Computed values

| compound | system | functional | remark | result |
|---|---|---|---|---|
| W native oxide, modeled as a-WO3 with 4.1 OH/nm² | tetrakis(dimethylamido)hafnium adsorbed on a full inhibitor layer of (dimethylamino)trimethylsilane (bound by SiMe3(NMe2) + H* → SiC3H9* + C2H7N; 2.7 per nm²), 1.46 nm² supercell | transition-state theory on optB88-vdW//r²SCAN+rVV10 | not checked against measurements; one patch of a glass that a learned potential made; with estimated vibrations | base-10 logarithm of the rate constant for desorption of the intact molecule in s⁻¹ at 150 °C 9.5; base-10 logarithm of the rate constant for desorption of the intact molecule in s⁻¹ at 250 °C 11.3; base-10 logarithm of the rate constant for desorption of the intact molecule in s⁻¹ at 350 °C 12.6 |
| amorphous In-Ga-Zn-O (In:Ga:Zn = 5:1:3) | In atom (neighbours O at 2.07, 2.10, 2.12, 2.15 and 2.29 Å; nearest metal In at 3.21 Å; 3.31 Å from the defect) at an O vacancy holding one H (charge 0; as H on metal; the missing O was bonded to 2 In, 1 Ga and 1 Zn; nearest metals In at 2.0 Å, In at 2.0 Å, In at 2.6 Å, In at 3.3 Å and Ga at 3.5 Å) | HSE06 on r²SCAN geometries | not checked against measurements; a learned potential made the glass; the structure isn't a minimum in HSE06; it may ionize in a larger cell; this method's Ga and In couplings were 30 to 70% too small in two measured radicals; the isotropic part lacks core polarization; this form is never the stable one in HSE06 | ¹¹⁵In Fermi contact hyperfine coupling 163 MHz; ¹¹⁵In hyperfine interaction along the principal axis of weakest coupling 161 MHz; ¹¹⁵In hyperfine interaction along the principal axis of second-strongest coupling 162 MHz; strongest principal hyperfine coupling to the indium-115 nucleus 167 MHz |